DFT results

crystal; case; functional; remark; result
OH-terminated amorphous HfO2 (6.7 OH nm⁻²); reaction Hf(MeCp)2Me2 → Hf(MeCp)2Me* + Me* (Hf(MeCp)2Me2 = dimethylbis(methylcyclopentadienyl)hafnium), 1.19 nm² of surface per supercell; HSE06-D3(BJ)//r2SCAN+rVV10; "r2SCAN+rVV10 missed its lab check on barriers; a lower path may exist; one patch of a glass that a learned potential made; other bonds change too"; transition-state energy (relative to the separated reactants) -0.15 eV
zincblende SiGe; O_i-H_i, ordered alloy, lowest-energy configuration for each charge state; HSE06 hybrid DFT; not checked against measurements; "relaxation volume (charge +1, Fermi level at the valence band top) 16.6 Å³; relaxation volume (charge +1, Fermi level at the conduction band bottom) 13.8 Å³; slope of the formation energy with tensile biaxial strain in the (001) plane (charge +1, Fermi level at the valence band top, minimum over orientations) -122 meV/%; slope of the formation energy with tensile biaxial strain in the (001) plane (charge +1, Fermi level at the valence band top, maximum over orientations) -108 meV/%; slope of the formation energy with tensile strain under uniaxial stress along [110] (charge +1, Fermi level at the valence band top, minimum over orientations) -107 meV/%; slope of the formation energy with tensile strain under uniaxial stress along [110] (charge +1, Fermi level at the valence band top, maximum over orientations) -3 meV/%"
body-centered cubic W; In_W; GGA-PBEsol; this method missed its lab check; "change in formation energy at a hydrostatic volume change of -1.5% 98 meV; change in formation energy at a hydrostatic volume change of +1.5% -101 meV; change in formation energy at -2% biaxial strain in the (110) plane 142 meV; change in formation energy at +2% biaxial strain in the (110) plane -171 meV; change in formation energy at -1% strain under uniaxial stress along [100] 22 meV; change in formation energy at +1% strain under uniaxial stress along [100] -37 meV"
a-InGaZnO4 (low density, 5.53 g/cc); "Ga atom (bonded to 4 O; 3.55 Å from the defect) at interstitial H (charge -1; as H on metal; nearest metals In at 1.8 Å, In at 2.1 Å, Zn at 2.9 Å, In at 3.4 Å and In at 3.5 Å)"; r2SCAN meta-GGA; "such values missed their lab check; a learned potential made the glass; usually not the lowest form at this charge"; "quadrupole coupling C_Q of ⁷¹Ga -9.0 MHz; field-gradient asymmetry η 0.75"
reaction GaCl2(OH)(g) → GaCl2(g) + OH(g); -; B2GP-PLYP-D3(BJ)//ωB97X-D3(BJ); not checked against measurements; bond dissociation energy at 0 K 4.24 eV
amorphous oxide of In and Zn in the atomic ratio 1:1; "In atom (bonded to 5 O; 3.24 Å from the defect) at interstitial H (charge -1; as H on metal; nearest metals In at 1.8 Å, Zn at 2.3 Å, Zn at 2.6 Å, Zn at 2.7 Å and In at 3.2 Å)"; HSE06 on r2SCAN geometries; "such values missed their lab check, which had only other elements; a learned potential made the glass; usually not the lowest form at this charge"; quadrupole coupling C_Q of ¹¹⁵In -174 MHz
an isolated pair of neutral Ca and Nb atoms; lowest electronic state found; scalar-relativistic r2SCAN; -; "highest occupied orbital energy (0.6 Å apart) -4.88 eV; highest occupied orbital energy (0.7 Å apart) -4.48 eV; highest occupied orbital energy (0.8 Å apart) -5.11 eV; highest occupied orbital energy (0.9 Å apart) -4.42 eV; highest occupied orbital energy (1 Å apart) -4.43 eV; highest occupied orbital energy (1.1 Å apart) -4.39 eV"
methylated amorphous SiO2 with 2.8 Si-CH3/nm² and 1.4 OH/nm² (model of SiOCH); reaction O-H* + TiBr4 → O-TiBr3* + HBr, 1.45 nm² periodic slab, gas held at 10 Pa; transition-state theory on r2SCAN+rVV10; "not checked against measurements; one patch of a glass that a learned potential made; the slab may have a lower form"; "Arrhenius activation energy of desorption of the gaseous product (250 °C) 0.22 eV; log10 of the prefactor of desorption of the gaseous product in s⁻¹ (250 °C) 13.9; log10 of the rate constant of desorption of the gaseous product in s⁻¹ (250 °C) 11.8"